Task: estimate the DFT (PBEsol) result for a Si atom occupying an Al lattice site (Si(Al)) in AlAu2Zn2 in P2/c (substituted fraction x = 1/6).
Answer: density of states within about 0.4 eV of the Fermi level 0.283 states/eV per atom

Task: estimate the DFT (PBEsol) result for the (010) surface plane of Bi2O2S3Sr2 in C2/m (7.9 Å thick film).
Answer: electron affinity 2.77 eV

Task: estimate the DFT (PBEsol) result for MgHg2S3 in Cmc21 (remark: without LO-TO splitting).
Answer: highest zone-center phonon 342 cm⁻¹

Task: estimate the HISS result for a 2D slab of HfSSe in C2/m (3L).
Answer: calculated band gap 1.75 eV

Q: What does MN12-SX give for B substituting for Al in chalcopyrite CuAlSe2 in I-42d (1 in 8)?
A: The calculated widest gap near the Fermi level is 2.454 eV and the calculated gap between filled and empty levels is 2.454 eV.
In experiments on undoped CuAlSe2 (chalcopyrite, I-42d), the band gap is 2.65 eV (110 K).

Q: What does hybrid DFT (HSE06) give for Ag2Au4Cd3 in C2/m?
A: The formation energy is -0.16 eV per atom.

Q: What does N12 give for the (110) surface of Rb4HfTe4 in I-42m (15.7 Å film)?
A: The calculated band gap is 2.14 eV.

Q: What does N12-SX give for the (101) surface of Ga2Te5 in I4/m (15.4 Å film)?
A: The ionization energy is 5.36 eV.

Task: estimate the hybrid DFT (HSE06) result for a thin film exposing the (0001) face of CrCu3Pd3 (thickness: approx. 11 Å, indexing: ordered cell, substitution: V for outermost Cr).
Answer: magnetic moment 0.51 μB per atom

Q: What does hybrid DFT (HSE06) give for the (10-10) surface plane of CaHgSn in P6_3mc (16.6 Å thick film) (remark: doubtful)?
A: The work function is 4.11 eV.

Q: What does MS-PBEl give for CaPb2 in Pnma (remark: doubtful: it includes the strain energy of another functional's geometry)?
A: The formation energy is -0.39 eV per atom.

Q: What does PBEsol+DMFT give for a neutral La interstitial (La(i)) in Cr4LaSe8 in R-3m (26-atom host supercell)?
A: The largest lasting moment of a d shell in the paramagnet is 3.159 μB and the largest instantaneous moment of a d shell is 3.387 μB.

Task: estimate the DFT (r2SCAN) result for C3Cr2Hf2 in C2/m.
Answer: formation energy -0.59 eV per atom

Q: What does r2SCAN+D3(BJ)-ATM give for the (010) surface plane of ordered LiBr0.5I0.5 in Cm (4.3 Å thick film)?
A: The calculated band gap is 5.56 eV.

Task: estimate the rMS-RPBEl result for the (110) surface plane of MnTiW2 in F-43m (4.3 Å thick film).
Answer: work function 4.30 eV

Q: What does MACE-MPA-0 (machine-learned potential) give for GaInLaY in F-43m?
A: The bulk modulus is 54 GPa.

Q: What does PBEsol+DMFT give for FeMnNi3 in Imm2?
A: The largest lasting moment of a d shell in the paramagnet is 3.063 μB and the largest instantaneous moment of a d shell is 3.344 μB.

Q: What does DFT (PBEsol) give for Pt5Cu in P4/mmm?
A: The formation energy is -0.04 eV per atom.

Q: What does hybrid DFT (HSE06) give for the (010) surface of Cd4ZnSeTe4 in Cm (8.9 Å film)?
A: The surface energy is 0.23 J/m².

Q: What does DFT (PBEsol) give for neutral antisite Ni on the Pd sublattice (Ni(Pd)) (next to 4 Fe, 6 Ni and 2 Pd) in Fe2Ni3Pd3 in Pmmm (vs. pure elements, 32 atoms/cell)?
A: The formation energy is 0.07 eV.

Task: estimate the r2SCAN+rVV10 result for a neutral Pt vacancy defect (Vac(Pt)) (next to 4 Mn and 8 Pt) in CoMnPt6 in P4/mmm (32-atom host supercell) (remark: not the ground state; doubtful).
Answer: net spin moment of the cell 31.42 μB

Task: estimate the DFT (r2SCAN) result for the (110) surface of Co2PdAl3 in P4/mmm (7.9 Å film).
Answer: work function 4.91 eV

Task: estimate the DFT-LDA result for a Sb atom occupying a Se lattice site (Sb(Se)) in BSSe in P-1 (substituted fraction x = 1/12).
Answer: net spin moment of the cell 1 μB and largest spin moment on one atom 0.225 μB

Q: What does revTPSS give for BaCa3Pd2O6 in C2?
A: The hole mass (harmonic mean over directions) is 1.742 m_e.